{"compound": "NiPt2Fe9", "space_group": "P4/mmm, tetragonal", "system": "neutral iron-on-platinum antisite (Fe_Pt), vs. pure elements, 48 atoms/cell", "method": "DFT (r2SCAN)", "remark": "doubtful: it includes the strain energy of another functional's geometry", "defect formation energy [eV]": 0.89}
{"compound": "RuNi4Al5", "space_group": "P4/mmm", "system": "(110) surface, 8.3 Å film", "method": "GAM", "calculated electronic band gap [eV]": 0.00}
{"compound": "Ga2Ti5ZrC2", "space_group": "Amm2, orthorhombic", "method": "DFT (r2SCAN)", "average distance from Zr to its 2 nearest neighbors [Å]": 2.291}
{"compound": "ZnNiPtTi", "space_group": "I-4m2, tetragonal", "system": "hafnium on the titanium site (Hf_Ti), 1-in-8 replacement", "method": "DFT (r2SCAN)", "average DOS within approximately ±0.4 eV of the Fermi level [states/eV per atom]": 0.560}
{"compound": "AgZnCuY3", "space_group": "I4/mmm, tetragonal", "method": "HSEsol", "average DOS within approximately ±0.4 eV of the Fermi level [states/eV per atom]": 0.582}
{"compound": "Pt2VSe4Te2", "space_group": "C2/m, monoclinic", "system": "iodine on the tellurium site (I_Te), 1-in-6 replacement", "method": "optB88-vdW", "average DOS within approximately ±0.4 eV of the Fermi level [states/eV per atom]": 0.526, "spin polarization near EF [%]": 53.52, "net spin magnetic moment per cell [Bohr magnetons]": 5.173, "largest local spin magnetic moment μ_spin [Bohr magnetons]": 1.953}
{"compound": "InPd4Ca2Sb3", "space_group": "P-4m2, tetragonal", "system": "neutral calcium-on-palladium antisite (Ca_Pd) (site 2 of 3), vs. pure elements, 30 atoms/cell", "method": "MACE-MPA-0 (machine-learned potential)", "defect formation energy [eV]": 0.57}
{"compound": "Pt7Ta", "space_group": "C2/m, monoclinic", "system": "neutral interstitial oxygen (O_i), supercell size: 32 atoms", "method": "DFT (r2SCAN)", "maximum host-atom displacement [Å]": 0.335}
{"compound": "ordered Rb0.75K0.25H", "space_group": "Pm-3m, cubic", "system": "neutral potassium monovacancy (V_K), supercell size: 32 atoms", "method": "r2SCAN+D3(BJ)-ATM", "calculated largest gap near EF [eV]": 3.305, "calculated HOMO-LUMO gap [eV]": 0.000}
{"compound": "Zr11Y", "space_group": "P6/mmm, hexagonal", "system": "dysprosium on the yttrium site (Dy_Y), 1-in-4 replacement", "method": "DFT-PBEsol", "length of lattice vector a [Å]": 10.07, "c lattice constant [Å]": 3.130, "avg. dopant–NN distance (14 neighbors) [Å]": 3.382, "relative change in volume per atom [%]": -0.119}
{"compound": "Sr6PtBi2", "space_group": "P-62m", "method": "DFT (r2SCAN)", "length of lattice vector a [Å]": 8.887, "c lattice constant [Å]": 4.810}
{"compound": "MoBiF6", "space_group": "R-3", "system": "(10-10) surface, 4.9 Å film", "method": "DFT (r2SCAN)", "electron affinity χ [eV]": 3.41}
{"compound": "Cd2RbCsSbAs", "space_group": "Imm2, orthorhombic", "method": "DFT (r2SCAN)", "calculated density [g cm⁻³]": 5.258, "mean nearest-neighbour (NN) spacing [Å]": 3.126, "length of lattice vector a [Å]": 6.782, "cell parameter along the b axis [Å]": 6.803, "c lattice constant [Å]": 17.52, "average distance from Sb to its 4 nearest neighbors [Å]": 2.978}
{"compound": "GaNi3Mn", "system": "(110)-cut slab, roughly 8 angstroms thick, using the ordered phase's crystallographic axes, outermost nickel atoms replaced by gold", "method": "HISS", "average DOS within approximately ±0.2 eV of the Fermi level [states/eV per atom]": 0.267, "spin polarization near EF [%]": 13.11, "largest local spin magnetic moment μ_spin [Bohr magnetons]": 4.227}
{"compound": "NbTiSi2As2", "space_group": "P4mm, tetragonal", "system": "neutral arsenic monovacancy (V_As) (next to 4 As, 4 Nb and 1 Ti), vs. pure elements, 24 atoms/cell", "method": "DFT-PBEsol", "defect formation energy [eV]": 3.22}
{"compound": "RbSbO2", "space_group": "C2/c", "method": "DFT (r2SCAN)", "V/N [A^3/atom]": 21.1}